According to r2SCAN+rVV10, the reaction AsH2* + H* → AsH* + H2(g) (elimination from an adsorbed fragment; the group's H leaves with the other site's H) at two bonded surface atoms (Ga-AsH2 and Sb-H) on GaSb (110) surface, otherwise clean (cell cross-section 1.58 nm² parallel to the surface) has a q_Bader of the reacting Sb atom at the TS of -0.24 e and a q_Bader of the reacting As atom at the TS of 0.12 e.
At the r2SCAN+rVV10 level, the reaction H* + H* → H2(g) (recombinative desorption) at two bonded surface atoms (In-H and Sb-H) on InSb (110) surface, otherwise clean (cell cross-section 1.80 nm² parallel to the surface) shows a q_Bader of the reacting Sb atom at the TS of -0.32 e and a q_Bader of the reacting In atom at the TS of 0.62 e.